Computed values

At the GGA-PBEsol level, rock salt-type AlN:Li,V (12.5% Li, 12.5% V, relative to all cations) (fully relaxed Al₃₆Li₆V₆N₄₈ supercell, one special quasi-random structure) (remark: not checked against measurements) shows a lattice parameter a of 4.066 Å.
At the r²SCAN+rVV10 level, aluminum-doped, cation-deficient Zn₀.₆₇Mg₀.₃₃O, hexagonal BN-like polymorph with planarity enforced, 12.5% dopant and 6.25% compensating vacancies on cation sites (fully relaxed Zn₂₃Mg₁₆Al₆O₄₈ supercell, one special quasi-random structure) (remark: not checked against measurements) shows a lattice parameter a of 3.413 Å and a lattice constant c of 4.256 Å.
According to DFT-LDA, planar-constrained hexagonal h-AlN with 8.33% of the cations replaced by Y (Al₄₄Y₄N₄₈ SQS supercell, one configuration, coherent with wurtzite (0001) at -3% biaxial strain) (remark: not checked against measurements) has a lattice parameter a of 3.055 Å and a lattice constant c of 5.498 Å.
At the GGA-PBEsol level, the zinc-blende phase of Al₀.₆₇Sc₀.₃₃N in which hafnium substitutes for 8.33% of the cations and carbon for 8.33% of the anions (fully relaxed Al₂₈Sc₁₆Hf₄C₄N₄₄ supercell, one special quasi-random structure) (remark: not checked against measurements) shows a lattice parameter a of 4.591 Å.
At the r²SCAN+rVV10 level, rock-salt MgO co-substituted on the Mg site by 2 Ga and 2 Li in 16 formula units (minimum-energy configuration among those sampled, fully optimized, P4/mmm symmetry, a ≤ b ≤ c in pseudocubic notation) (remark: not checked against measurements) shows a lattice parameter a of 4.163 Å, a unit cell parameter b of 4.178 Å, a lattice parameter c of 4.178 Å and a V/f.u. of 18.16 Å³.
According to r²SCAN+rVV10, Y-doped rocksalt ZnO with Y on 8.33% of cation sites and charge-compensating cation vacancies on 4.17% (fully relaxed Zn₄₂Y₄O₄₈ supercell, one special quasi-random structure) (remark: not checked against measurements) has a lattice parameter a of 4.309 Å.
According to r²SCAN+rVV10, planar-constrained hexagonal h-ZnO with 16.7% of the cations replaced by Mn (fully relaxed Zn₄₀Mn₈O₄₈ supercell, one special quasi-random structure) (remark: not checked against measurements) has a lattice parameter a of 3.443 Å and a lattice constant c of 4.446 Å.
According to GGA-PBEsol, magnesium and silicon co-doped zinc blende Al₀.₆₇Sc₀.₃₃N, 2.08 at.% Mg and 2.08 at.% Si on the cation sublattice (fully relaxed Al₃₀Sc₁₆SiMgN₄₈ supercell, one special quasi-random structure) (remark: not checked against measurements) has a lattice parameter a of 4.534 Å.